{"formula": "gas-phase dissociative ionization e⁻ + SnH(NMe2) → SnH⁺ + NMe2 + 2 e⁻", "xc": "r²SCAN-D4//ωB97X-D3(BJ)", "remark": "not checked against measurements", "minimum energy thermochemically required for the reaction at 0 K [eV]": 10.02}
{"formula": "gas-phase dissociative ionization e⁻ + Mn(MeCp) → Mn⁺ + MeCp + 2 e⁻", "xc": "B2GP-PLYP-D3(BJ)//ωB97X-D3(BJ)", "remark": "not checked against measurements", "minimum energy thermochemically required for the reaction at 0 K [eV]": 9.61}
{"formula": "gas-phase ion-pair formation e⁻ + AsCl2(OEt) → AsCl2⁻ + OEt⁺ (rearranged) + e⁻", "xc": "ωB97M-V//ωB97X-D3(BJ)", "remark": "not checked against measurements; a ground state's spin is unsure", "minimum energy thermochemically required for the reaction at 0 K [eV]": 7.64}
{"formula": "the gas-phase dissociative electron attachment e⁻ + MoCpH(CO) → MoH(CO)⁻ + Cp", "xc": "B2GP-PLYP-D3(BJ)//ωB97X-D3(BJ)", "remark": "not checked against measurements; a ground state's spin is unsure; spin-contaminated", "minimum energy thermochemically required for the reaction at 0 K [eV]": 3.55}
{"formula": "gas-phase dissociative ionization e⁻ + Si(vinyl)Cl → SiCl + C2H3⁺ + 2 e⁻", "xc": "r²SCAN-D4//ωB97X-D3(BJ)", "remark": "not checked against measurements", "minimum energy thermochemically required for the reaction at 0 K [eV]": 12.11}
{"formula": "electron ionization of gaseous W(CO)4(PH3) with neutral loss of W(CO)4 to leave PH3⁺ and 2 free electrons", "xc": "PBE0-D3(BJ)//ωB97X-D3(BJ)", "remark": "not checked against measurements", "minimum energy thermochemically required for the reaction at 0 K [eV]": 11.40}
{"formula": "gas-phase dissociative electron attachment e⁻ + PhSH → C6H5S (SMILES [S]c1ccccc1) + H⁻", "case": "parent molecule: benzenethiol", "xc": "PBE0-D3(BJ)//ωB97X-D3(BJ)", "remark": "not checked against measurements", "minimum energy thermochemically required for the reaction at 0 K [eV]": 2.68}
{"formula": "gas-phase ion-pair formation e⁻ + IrCp(CO)(PF3) → IrCp(PF3)⁻ + CO⁺ + e⁻", "xc": "ωB97M-V//ωB97X-D3(BJ)", "remark": "not checked against measurements", "minimum energy thermochemically required for the reaction at 0 K [eV]": 15.37}
{"formula": "gas-phase dissociative electron attachment e⁻ + Ru(cod)(CO)2 → Ru(CO)2⁻ + cod", "case": "cod: 1,5-cyclooctadiene", "xc": "B2GP-PLYP-D3(BJ)//ωB97X-D3(BJ)", "remark": "not checked against measurements", "minimum energy thermochemically required for the reaction at 0 K [eV]": 1.61}
{"formula": "gas-phase formation of a rearranged NC4H8⁺ ion via e⁻ + TiCl3(NC4H8) → TiCl3 + NC4H8⁺ + 2e⁻", "case": "ligand: pyrrolidino", "xc": "ωB97M-V//ωB97X-D3(BJ)", "remark": "not checked against measurements", "minimum energy thermochemically required for the reaction at 0 K [eV]": 8.09}
{"formula": "the gas-phase dissociative ionization e⁻ + BH2(OH2) → BH(OH2)⁺ + H + 2 e⁻", "xc": "CCSD(T)//ωB97X-D3(BJ)", "remark": "not checked against measurements; the neutral has a lower form", "minimum energy thermochemically required for the reaction at 0 K [eV]": 10.40}
{"formula": "gas-phase ion-pair formation e⁻ + ZrCl2(OtBu) → ZrCl2⁻ + OtBu⁺ (rearranged) + e⁻", "xc": "B2GP-PLYP-D3(BJ)//ωB97X-D3(BJ)", "remark": "not checked against measurements", "minimum energy thermochemically required for the reaction at 0 K [eV]": 9.90}